Within scalar-relativistic Hartree-Fock, the K–Ir pair (neutral atoms, isolated) (lowest electronic state found, relative to the separate atoms) (remark: not checked against measurements) is found to have an interatomic potential at 0.3 Å of 8397.7 eV, an interatomic potential at 0.35 Å of 5632.6 eV, an interatomic potential at 0.4 Å of 3886.8 eV, an interatomic potential at 0.45 Å of 2737.9 eV, an interatomic potential at 0.5 Å of 1976.8 eV and an interatomic potential at 0.6 Å of 1103.1 eV.
Within HISS, near-interface oxygen vacancy in a-HfO₂/a-InGaZnO₄ (6.4 Å into the amorphous InGaZnO4 from interface 1, at a site bonded to 1 Ga + 2 In + 1 Zn) (remark: one site in one model; one charge is only metastable; the defect moves or rebonds away from this site; not converged with the cell's size; a lower structure may be missing; the same calculation in HSE06 missed its lab check) is found to have a trap energy E_T − E_V for the +2/+1 transition, with respect to the a-InGaZnO₄ valence band of 5.28 eV.
the reaction Si3H8* + I* → SiH3SiH2SiH2* + HI* on Si-terminated ZrSi2(021) (axes c < a < b) was studied in harmonic transition-state theory on rev-vdW-DF2 (remark: this method missed its lab check on barriers; the barrier may be too low, as DFT didn't follow the whole path), where its log10 of the reverse reaction rate per site in s⁻¹ at unit coverages and 300 °C equals 5.2.
Within r2SCAN, monoclinic (P21/c) HfO2 with Ti on 12.5% of the cation sites (clamped to the polar phase's (001) plane at -2% biaxial strain, in its own lowest orientation, one quasi-random Hf28Ti4O64 cell) (remark: not checked against measurements) is found to have a ⟨ε^S⟩, static relative permittivity of 19.2, a zero-frequency out-of-plane permittivity, strain-clamped, with the long axis along the film normal and an in-plane twofold axis of 15.9, a mean high-frequency relative permittivity of 4.84, a minimum principal static dielectric constant (clamped, constant strain) of 15.2, a median principal value of the static relative permittivity tensor, constant strain of 20.9 and a largest principal static dielectric constant at fixed strain of 21.5.
A Ta_Ga center in zinc-blende gallium(III) phosphide (neutral, 2 unpaired electrons, 1e20 defects/cm³) was studied in r2SCAN + T-matrix and Boltzmann transport (remark: this method missed its lab check; leaves out scattering by the defect's spin or reorientation), where its lattice thermal conductivity at 300 K with a boundary scattering length of 20 nm equals 6.08 W/(m·K), its lattice thermal conductivity at 300 K with a boundary scattering length of 100 nm equals 12.4 W/(m·K) and its lattice thermal conductivity at 300 K with a boundary scattering length of 1000 nm equals 21.7 W/(m·K).
charge-compensated Y-doped tetragonal HfO₂ (P42/nmc) with Y on 6.25% of cation sites and vacancies on 1.56% of O sites (clamped to the polar phase's (111) plane at +3% biaxial strain, in its own lowest orientation, one quasi-random Hf30Y2O63 cell) was studied in r2SCAN+rVV10 (remark: the tetragonal cell is distorted, and is tetragonal only on average), where its mean Born charge of yttrium equals 3.93 e, its mean Born charge of hafnium equals 5.14 e and its mean Born charge of oxygen equals -2.57 e.
Within harmonic transition-state theory on rev-vdW-DF2, Al–amidinate cleavage on Al/Co-terminated CoAl(110) (Al(N(CH₃)₂)2(Me-amd)* → Al(N(CH₃)₂)2* + Me-amd*) (Me-amd: N,N'-dimethylacetamidinate) (remark: this method missed its lab check on barriers; the program warned about an electronic state) is found to have a log10 k_f(200 °C) in s⁻¹ of 9.5, a log10 k_f(300 °C) in s⁻¹ of 10.1, a log10 k_f(400 °C) in s⁻¹ of 10.4, a log10 of the reverse reaction rate per site in s⁻¹ at unit coverages and 300 °C of 4.6 and a reactive sticking coefficient at 300 °C (log10) of 0.0.
the gas-phase dissociative ionization e⁻ + GaMe2(NMe3) → GaMe(NMe3)⁺ + CH3 + 2 e⁻ was studied in r2SCAN-D4//ωB97X-D3(BJ) (remark: not checked against measurements), where its thermochemical threshold at 0 K equals 7.91 eV.